Ti3CrTe6 (R-3) / PET-OMat-S (machine-learned potential) / C$_{44}$: 46.12 GPa / ν (Hill average): 0.131 / longitudinal wave speed c$_L$ in a polycrystal: 3.542 km/s / speed of sound (shear waves, polycrystal): 2.309 km/s / Debye temperature Θ$_D$ from the average sound velocity: 258.3 K
monoclinic Pt$_3$PdGe$_4$ (Pm) / DFT (PBEsol) (remark: without LO-TO splitting) / highest phonon wavenumber at q = 0 (without LO–TO splitting): 249 1/cm
γ-molybdenum monocarbide (P$\bar{6}$m2) / r2SCAN meta-GGA / near-Fermi-level density of states (DOS, window half-width ≈ 0.2 eV): 0.196 states/eV per atom / Fermi-surface average of v$_F$: 5.823 10⁵ m/s / G$_H$: 251.3 GPa / aggregate Young's modulus Y (VRH): 612.8 GPa / C$_{11}$: 642.1 GPa / C$_{12}$: 226.5 GPa
KO2Cl (Cmcm) / vdW-DF2 / Debye temperature Θ$_D$ from the average sound velocity: 258.1 K
orthorhombic Ge$_2$SnS$_3$ (Pmmn) / LAK (remark: doubtful) / reciprocal of the direction-averaged inverse hole effective mass: 0.178 mₑ
hexagonal Hf$_3$Rh$_2$PdAl$_3$ (P$\bar{6}$2m) / LAK / near-Fermi-level density of states (DOS, window half-width ≈ 0.2 eV): 0.429 states/eV per atom
C22H18B2 (P21/c), at 2 GPa / r2SCAN+D4 / calculated band gap: 2.1 eV
orthorhombic TiGe$_2$ (titanium digermanide) (Pnma), on the lattice of WGe2 / r2SCAN meta-GGA (remark: doubtful: a control may not isolate what it is meant to, or may not be quite as described) / near-Fermi-level density of states (DOS, window half-width ≈ 0.4 eV): 0.363 states/eV per atom
orthorhombic Au$_2$CoGeS$_4$ (Pmn2$_1$), spins ferromagnetic / r2SCAN meta-GGA / unit cell dimension a: 7.463 Å / cell parameter along the b axis: 7.038 Å / unit cell dimension c: 6.464 Å / calculated density: 6.394 g/cm³ / average distance from each atom to its closest neighbor: 2.271 Å
tetragonal CoNiAs (P4/nmm) / TPSS (remark: doubtful: it includes the strain energy of another functional's geometry) / relative energy vs. the P$\bar{6}$2m polymorph: -58.93 meV/atom
hexagonal CsSrCO$_3$F (P$\bar{6}$m2) / r2SCAN meta-GGA (remark: doubtful) / reciprocal of the direction-averaged inverse hole effective mass: 2.117 mₑ
cubic SiCl$_4$ (silicon(IV) chloride) (I$\bar{4}$3m), at 2 GPa / SevenNet-l3i5+D3(BJ) (machine-learned potential) / mean atomic volume: 27 Å^3/atom
tetragonal Rh$_3$Ni$_3$Cu$_2$Al$_8$ (P4/mmm) / r2SCAN meta-GGA / B$_0$: 178 GPa
hexagonal WSe$_2$ (tungsten(IV) selenide) (P$\bar{6}$m2), +1.8% shear strain between [11-20] and [1-100] / mTASK / calculated band gap: 1.6 eV [measured: unstrained WSe2 (P63/mmc): band gap = 1.21 eV (indirect, bulk)]
rhombohedral Cd$_3$HgTe$_4$ (R3m) / HSE06 hybrid DFT / calculated density: 6.148 g/cm³ / average distance from each atom to its closest neighbor: 2.842 Å / unit cell dimension a: 4.644 Å / unit cell dimension c: 45.47 Å / mean distance d$_{avg}$ of the 4 nearest atoms from the Hg site: 2.843 Å
CdHg5SSe5 (P3m1) / DFT (PBEsol) / frequency of the lowest Γ-point optical mode (negative values denote imaginary frequencies): 16.63 1/cm